Calculated properties

PET-OMAD-S (machine-learned potential) predicts that WC-type molybdenum monocarbide (under biaxial strain of +3% in the (10-10) plane) (remark: without LO-TO splitting) has a highest optical phonon frequency at Γ of 538 1/cm.

HSE predicts that Cd2Pb2SSe3 (P3m1) (remark: without LO-TO splitting) has a highest optical phonon frequency at Γ of 210 1/cm.

GGA-PBEsol gives Sr2InTaO6 (Fm-3m) (remark: without LO-TO splitting) a highest optical phonon frequency at Γ of 865 1/cm.

GGA-PBEsol predicts that SrMg2N2 (P-3m1) (remark: without LO-TO splitting) has a highest optical phonon frequency at Γ of 486 1/cm.

GGA-PBEsol predicts that Rb2TeO3 (rubidium tellurite) (P321) (remark: without LO-TO splitting) has a highest optical phonon frequency at Γ of 745 1/cm.

rVV10 gives NOCl (P21/c) (at 4 GPa) (remark: without LO-TO splitting) a highest optical phonon frequency at Γ of 1897 1/cm.

LDA gives RbMg4P2As (P4/mmm) (+3.6% uniaxial strain parallel to [100]) (remark: without LO-TO splitting) a highest optical phonon frequency at Γ of 361 1/cm.

r²SCAN predicts that NiPd5 (P-62m) (remark: without LO-TO splitting) has a highest optical phonon frequency at Γ of 216 1/cm.

GGA-PBEsol predicts that Ti6AgSn2 (P-62m) (remark: without LO-TO splitting) has a highest optical phonon frequency at Γ of 273 1/cm.

SevenNet-0 (machine-learned potential) gives Ge2BiSbSe5 (Cm) (-1% uniaxial strain parallel to [100]) (remark: without LO-TO splitting) a highest optical phonon frequency at Γ of 173 1/cm.

GGA-PBEsol predicts that LaLuS3 (Pnma) (remark: without LO-TO splitting) has a highest optical phonon frequency at Γ of 347 1/cm.

HSE predicts that Li2MgSnSe4 (I-4) (remark: without LO-TO splitting) has a highest optical phonon frequency at Γ of 335 1/cm.